Computed values

MoF6 on amorphous HfO2 with fluorine at 6.7 per nm², molecularly adsorbed at 0.84 per nm²; r2SCAN+rVV10 (remark: one small patch, and a learned potential made the glass; the surface is metastable, as it has a lower form; a bond of the surface opens); shortest adsorbate–surface F–Hf distance 2.10 Å; shortest adsorbate–surface Mo–O distance 1.77 Å; largest Δd(Mo-F) on adsorption 0.273 Å